Simulation summary

crystal  space group  case  method  Mg-F bond length (most elongated bond of this type) under a shear strain of 0% [Å]  Mg-F bond length (most elongated bond of this type) under a shear strain of 1.4% [Å]  Mg-F bond length (most elongated bond of this type) under a shear strain of 3.5% [Å]  Mg-F bond length (most elongated bond of this type) under a shear strain of 7% [Å]  Mg-F bond length (most elongated bond of this type) under a shear strain of 10.5% [Å]  Mg-F bond length (most elongated bond of this type) under a shear strain of 14% [Å]
MgF2  P42/mnm  rutile-type structure, in shear on (110) along [001], other stresses relaxed  r2SCAN meta-GGA  1.975  1.975  1.977  1.985  1.997  2.016